Calculated properties

HISS+SOC gives La2ScGe2 (P4/mbm) a density of states within about 0.2 eV of the Fermi level of 0.531 states/eV per atom. HSE06 hybrid DFT predicts that the (100) surface of LaAu2ZnGa (I-4m2) (4.3 Å film) has a density of states within about 0.2 eV of the Fermi level of 1.047 states/eV per atom. PBEsol+D3(BJ) predicts that tetragonal Sb2Sr2Te (I4/mmm) (remark: doubtful) has a density of states within about 0.2 eV of the Fermi level of 0.149 states/eV per atom. r2SCAN meta-GGA gives the (010) surface of AuAg3 (C2/m) (7.2 Å film) a density of states within about 0.2 eV of the Fermi level of 0.261 states/eV per atom.